DFT results

- monoclinic Mg₇CaSeSTe₆ [Pm]: PBEsol (remark: doubtful: the cell and its end members may not have kept one structure) mixing energy relative to Mg₈SeSTe₆ and Ca₈SeSTe₆ in the Pm structure 24.89 meV atom⁻¹